HF/AlN(10-10) (1.1 molecules nm⁻² adsorbed on the clean surface), reaction HF(g) → HF(surface, split or whole), 0.93 nm² slab cell by RPA@PBEsol//r²SCAN+rVV10 (remark: not checked against measurements) → mean ΔE_rxn from zero up to this coverage -3.50 eV
initially unpassivated aluminum (111) surface with oxygen adsorbed to an areal density of 29.0 atoms/nm², reaction 1/2 O2(g) → O(surface), 0.83 nm² slab cell by rev-vdW-DF2//r²SCAN+rVV10 (remark: r2SCAN+rVV10 missed its lab check; a rebuilt layer, which a real surface needn't reach) → mean ΔE_rxn from zero up to this coverage -5.06 eV, mean ΔE_rxn from 21.8 nm⁻² up to this coverage -5.42 eV
F-adsorbed InP(110) (θ = 12.2 F/nm², initially adsorbate-free surface), reaction 1/2 F2(g) → F(surface), 1.47 nm² slab cell by RPBE//r²SCAN+rVV10 (remark: r2SCAN+rVV10 missed its lab check on metals; a rebuilt layer, which a real surface needn't reach) → mean ΔE_rxn from zero up to this coverage -3.01 eV, mean ΔE_rxn from 10.9 nm⁻² up to this coverage -3.07 eV
bare buckled-dimer Ge(100), p(2×2) cell, following nitrogen adsorption to 3.1 × 10¹⁴ cm⁻², reaction N(g) → N(surface), 1.28 nm² slab cell by rev-vdW-DF2//r²SCAN+rVV10 (remark: r2SCAN+rVV10 missed its lab check on metals; a rebuilt layer, which a real surface needn't reach) → mean ΔE_rxn from zero up to this coverage -5.01 eV
Si(111):Cl with one Cl on every top-layer Si atom, plus 10.4 adsorbed Cl per nm², reaction Cl(g) → Cl(surface), 1.15 nm² slab cell by r²SCAN+rVV10 (remark: this method missed its lab check on metals; a rebuilt layer, which a real surface needn't reach) → mean ΔE_rxn from zero up to this coverage -2.80 eV
HCl-treated amorphous Al₂O₃ (bare before treatment, 2.7 HCl/nm² adsorbed), reaction HCl(g) → HCl(surface, split or whole), 1.11 nm² slab cell by RPBE//r²SCAN+rVV10 (remark: not checked against measurements; a rebuilt layer, which a real surface needn't reach; one patch of a glass that a learned potential made) → mean ΔE_rxn from zero up to this coverage -1.48 eV, mean ΔE_rxn from 0.9 nm⁻² up to this coverage -1.19 eV
rearranged form of bare β-Si3N4(0001), after replacing 2 N by 3 O at 2.0 places per nm², reaction 2 N(surface) + 3/2 O2(g) → 3 O(surface) + N2(g), 1.50 nm² slab cell by r²SCAN+rVV10 (remark: not checked against measurements; a rebuilt layer, which a real surface needn't reach; its edge-sharing tetrahedra may be unusually reactive) → mean ΔE_rxn from zero up to this coverage -11.25 eV
initially bare wurtzite ZnO(10-10), after adsorbing 3.0 HBr per nm², reaction HBr(g) → HBr(surface, split or whole), 1.34 nm² cell by r²SCAN+rVV10 (remark: not checked against measurements) → mean ΔE_rxn from zero up to this coverage -2.55 eV, mean ΔE_rxn from 1.5 nm⁻² up to this coverage -2.54 eV
rearranged form of α-cristobalite SiO2(101) with NH2, after replacing 0.6 NH2 per nm² by Cl, reaction NH2(surface) + 1/2 Cl2(g) → Cl(surface) + 1/2 N2(g) + H2(g), 1.63 nm² slab cell by r²SCAN+rVV10 (remark: not checked against measurements; the surface is metastable, as it has a lower form) → mean ΔE_rxn from zero up to this coverage -0.23 eV
initially bare amorphous HfO2, after replacing 5.0 O per nm² by 2 Cl each, reaction O(surface) + 2 HCl(g) → 2 Cl(surface) + H2O(g), 1.20 nm² cell by HSE06//r²SCAN+rVV10 (remark: not checked against measurements; a rebuilt layer, which a real surface needn't reach; one patch of a glass that a learned potential made) → mean ΔE_rxn from zero up to this coverage -1.15 eV, mean ΔE_rxn from 2.5 nm⁻² up to this coverage -0.49 eV
Si0.5Ge0.5(100)-(2×1), with one H on each dimer atom, after replacing 4.9 H per nm² by Cl, reaction H(surface) + 1/2 Cl2(g) → Cl(surface) + 1/2 H2(g), 1.23 nm² cell by rev-vdW-DF2//r²SCAN+rVV10 (remark: r2SCAN+rVV10 missed its lab check on metals; one random arrangement of the alloy) → mean ΔE_rxn from zero up to this coverage -1.64 eV
O-adsorbed TiN(100) (θ = 11.2 O/nm², initially adsorbate-free surface), reaction H2O(g) → O(surface) + H2(g), 0.71 nm² slab cell by r²SCAN+rVV10 (remark: not checked against measurements; a rebuilt layer, which a real surface needn't reach; the slab may be too thin) → mean ΔE_rxn from zero up to this coverage -0.86 eV